{"compound": "orthorhombic PtSi", "space_group": "Pnma", "system": "freestanding 0.9-nm-thick (010)-oriented thin film, 5 atomic layers, 300 K, current along [001]", "method": "RPBE on rescaled r2SCAN geometries", "remark": "not checked against measurements", "Sharvin conductance per unit width with EF shifted by -0.2 eV [G₀/nm]": 3.71, "Sharvin conductance per unit width with EF shifted by -0.1 eV [G₀/nm]": 3.25, "Sharvin conductance per unit width with EF shifted by +0.1 eV [G₀/nm]": 2.99, "Sharvin conductance per unit width with EF shifted by +0.2 eV [G₀/nm]": 3.79}
{"compound": "cubic NiAl", "space_group": "Pm-3m", "system": "freestanding 1.29-nm-thick (100)-oriented thin film, 9 atomic layers, both faces Al-terminated, 300 K, current along [010]", "method": "RPBE on rescaled r2SCAN geometries", "remark": "not checked against measurements", "ballistic conductance normalised to width [G₀/nm]": 16.2, "Sharvin conductance per unit cross section GSh/A [×10¹⁵ S/m²]": 0.956, "Sharvin conductance per unit area relative to the bulk value": 0.990, "electrical conductivity normalized to the bulk value for the same constant relaxation time": 0.947}
{"compound": "cubic NiSi2", "space_group": "Fm-3m", "system": "freestanding 0.31-nm-thick (111)-oriented thin film, 3 atomic layers, both faces Si-terminated and cut 0.78 Å above the next Ni layer, 300 K, current along [1-21]", "method": "r2SCAN meta-GGA", "remark": "not checked against measurements", "ballistic conductance normalised to width [G₀/nm]": 4.10, "Sharvin conductance per unit cross section GSh/A [×10¹⁵ S/m²]": 1.02, "Sharvin conductance per unit area relative to the bulk value": 1.79, "electrical conductivity normalized to the bulk value for the same constant relaxation time": 1.80}
{"compound": "TiN", "space_group": "Fm-3m", "system": "free-standing 2.99 nm thick (110) film, 20 atomic layers, 300 K, current along [001]", "method": "r2SCAN meta-GGA", "remark": "not checked against measurements", "Sharvin conductance per unit width with EF shifted by -0.2 eV [G₀/nm]": 36.1, "Sharvin conductance per unit width with EF shifted by -0.1 eV [G₀/nm]": 38.0, "Sharvin conductance per unit width with EF shifted by +0.1 eV [G₀/nm]": 40.5, "Sharvin conductance per unit width with EF shifted by +0.2 eV [G₀/nm]": 41.7}
{"compound": "cubic Au", "space_group": "Fm-3m", "system": "freestanding 1.24-nm-thick (100)-oriented thin film, 6 atomic layers, 300 K, current along [001]", "method": "PBEsol on rescaled r2SCAN geometries", "remark": "not checked against measurements", "ballistic conductance normalised to width [G₀/nm]": 12.6, "Sharvin conductance per unit cross section GSh/A [×10¹⁵ S/m²]": 0.796, "Sharvin conductance per unit area relative to the bulk value": 0.902, "electrical conductivity normalized to the bulk value for the same constant relaxation time": 0.847}
{"compound": "cubic Al3Sc", "space_group": "Pm-3m", "system": "freestanding 1.89-nm-thick (111)-oriented thin film, 8 atomic layers, with 3.5 F atoms/nm² adsorbed in an ordered layer on the top face, 300 K, current along [1-21]", "method": "PBEsol on rescaled r2SCAN geometries", "remark": "not checked against measurements", "Sharvin conductance per unit width with EF shifted by -0.2 eV [G₀/nm]": 8.75, "Sharvin conductance per unit width with EF shifted by -0.1 eV [G₀/nm]": 7.96, "Sharvin conductance per unit width with EF shifted by +0.1 eV [G₀/nm]": 8.27, "Sharvin conductance per unit width with EF shifted by +0.2 eV [G₀/nm]": 8.37}
{"compound": "orthorhombic NiSi", "space_group": "Pnma", "system": "freestanding 0.77-nm-thick (100)-oriented thin film, 12 atomic layers, both faces Si-terminated and cut 0.87 Å above the next Ni layer, 300 K, current along [001]", "method": "PBEsol on rescaled r2SCAN geometries", "remark": "not checked against measurements", "ballistic conductance normalised to width [G₀/nm]": 4.13, "Sharvin conductance per unit cross section GSh/A [×10¹⁵ S/m²]": 0.418, "Sharvin conductance per unit area relative to the bulk value": 0.818, "electrical conductivity normalized to the bulk value for the same constant relaxation time": 0.311}
{"compound": "cubic CoSi", "space_group": "P213", "system": "freestanding 0.88-nm-thick (100)-oriented thin film, 16 atomic layers, both faces Co/Si-terminated and cut 0.87 Å above the next Co/Si layer, 300 K, current along the more conductive in-plane <100> axis", "method": "r2SCAN meta-GGA", "remark": "not checked against measurements; magnetic here, unlike the bulk, perhaps spuriously; functionals differ widely on its moments", "ballistic conductance normalised to width [G₀/nm]": 2.26, "Sharvin conductance per unit cross section GSh/A [×10¹⁵ S/m²]": 0.200, "Sharvin conductance per unit area relative to the bulk value": 3.04, "electrical conductivity normalized to the bulk value for the same constant relaxation time": 4.51, "majority-spin fraction of the ballistic conductance [%]": 58}
{"compound": "cubic PtAl", "space_group": "P213", "system": "freestanding 0.24-nm-thick (100)-oriented thin film, 2 atomic layers, both faces Al/Pt-terminated and cut 0.92 Å above the next Al/Pt layer, 300 K, current along the more conductive in-plane <100> axis", "method": "r2SCAN meta-GGA", "remark": "not checked against measurements", "ballistic conductance normalised to width [G₀/nm]": 4.09, "Sharvin conductance per unit cross section GSh/A [×10¹⁵ S/m²]": 1.30, "Sharvin conductance per unit area relative to the bulk value": 6.42, "electrical conductivity normalized to the bulk value for the same constant relaxation time": 12.3}
{"compound": "cubic Ir", "space_group": "Fm-3m", "system": "freestanding 2.31-nm-thick (100)-oriented thin film, 12 atomic layers, 300 K, current along [001]", "method": "r2SCAN meta-GGA", "remark": "not checked against measurements", "Sharvin conductance per unit width with EF shifted by -0.2 eV [G₀/nm]": 48.9, "Sharvin conductance per unit width with EF shifted by -0.1 eV [G₀/nm]": 47.8, "Sharvin conductance per unit width with EF shifted by +0.1 eV [G₀/nm]": 50.6, "Sharvin conductance per unit width with EF shifted by +0.2 eV [G₀/nm]": 51.3}
{"compound": "tetragonal MoSi2", "space_group": "I4/mmm", "system": "freestanding 0.78-nm-thick (001)-oriented thin film, 6 atomic layers, both faces Si-terminated and cut 1.29 Å above the next Mo layer, with 9.7 Cl atoms/nm² adsorbed in an ordered layer on the top face, 300 K, current along [010]", "method": "RPBE on rescaled r2SCAN geometries", "remark": "not checked against measurements; the adsorbed atoms are so close that they probably repel and overlap", "Sharvin conductance per unit width with EF shifted by -0.2 eV [G₀/nm]": 5.11, "Sharvin conductance per unit width with EF shifted by -0.1 eV [G₀/nm]": 5.04, "Sharvin conductance per unit width with EF shifted by +0.1 eV [G₀/nm]": 7.74, "Sharvin conductance per unit width with EF shifted by +0.2 eV [G₀/nm]": 5.45}
{"compound": "Cu", "space_group": "Fm-3m", "system": "free-standing 3.93 nm thick (100) film, 22 atomic layers, 300 K, current along [011]", "method": "RPBE on rescaled r2SCAN geometries", "remark": "not checked against measurements", "ballistic conductance normalised to width [G₀/nm]": 57.8, "Sharvin conductance per unit cross section GSh/A [×10¹⁵ S/m²]": 1.11, "Sharvin conductance per unit area relative to the bulk value": 0.991, "electrical conductivity normalized to the bulk value for the same constant relaxation time": 0.952}
{"compound": "cubic IrAl", "space_group": "Pm-3m", "system": "freestanding 1.48-nm-thick (110)-oriented thin film, 7 atomic layers, 300 K, current along [1-10]", "method": "r2SCAN meta-GGA", "remark": "not checked against measurements", "Sharvin conductance per unit width with EF shifted by -0.2 eV [G₀/nm]": 6.81, "Sharvin conductance per unit width with EF shifted by -0.1 eV [G₀/nm]": 6.75, "Sharvin conductance per unit width with EF shifted by +0.1 eV [G₀/nm]": 6.52, "Sharvin conductance per unit width with EF shifted by +0.2 eV [G₀/nm]": 6.24}
{"compound": "hexagonal Co", "space_group": "P63/mmc", "system": "freestanding 1.19-nm-thick (0001)-oriented thin film, 6 atomic layers, 300 K, current along [11-20]", "method": "RPBE on rescaled PBEsol geometries", "remark": "not checked against measurements; a lower magnetic state may have been missed", "Sharvin conductance per unit width with EF shifted by -0.2 eV [G₀/nm]": 16.5, "Sharvin conductance per unit width with EF shifted by -0.1 eV [G₀/nm]": 16.0, "Sharvin conductance per unit width with EF shifted by +0.1 eV [G₀/nm]": 19.1, "Sharvin conductance per unit width with EF shifted by +0.2 eV [G₀/nm]": 19.7}
{"compound": "cubic W", "space_group": "Im-3m", "system": "freestanding 4.04-nm-thick (110)-oriented thin film, 18 atomic layers, 300 K, current along [001]", "method": "RPBE on rescaled r2SCAN geometries", "remark": "not checked against measurements", "ballistic conductance normalised to width [G₀/nm]": 49.3, "Sharvin conductance per unit cross section GSh/A [×10¹⁵ S/m²]": 0.938, "Sharvin conductance per unit area relative to the bulk value": 1.04, "electrical conductivity normalized to the bulk value for the same constant relaxation time": 0.944}
{"compound": "cubic CoSi2", "space_group": "Fm-3m", "system": "freestanding 1.24-nm-thick (100)-oriented thin film, 9 atomic layers, both faces Si-terminated, 300 K, current along [011]", "method": "r2SCAN meta-GGA", "remark": "not checked against measurements", "Sharvin conductance per unit width with EF shifted by -0.2 eV [G₀/nm]": 14.0, "Sharvin conductance per unit width with EF shifted by -0.1 eV [G₀/nm]": 14.1, "Sharvin conductance per unit width with EF shifted by +0.1 eV [G₀/nm]": 12.1, "Sharvin conductance per unit width with EF shifted by +0.2 eV [G₀/nm]": 11.6}